DFT results

| Crystal | Space group | Theory | Remark | Conduction-band effective mass [mₑ] |
|---|---|---|---|---|
| ordered HfS1.5Se0.5 | C2/m | HSE06+D3(BJ) | doubtful | 0.39 |
| Sr2TiPbO6 | Fm-3m | mBEEF | - | 0.36 |
| Rb4HCl3 | Cmmm | DFT (r2SCAN) | doubtful | 0.93 |
| Ca2AuP | R3m | DFT (r2SCAN) | - | 0.48 |
| GeHfO3 | R3m | v2-sregTM | - | 0.63 |
| NaIrSe2 | R-3m | GAM | - | 0.29 |
| ordered PtSn0.5Si0.5S | P21 | DFT (r2SCAN) | - | 0.24 |
| NaIF2 | P63/mmc | DFT (PBEsol) | - | 0.70 |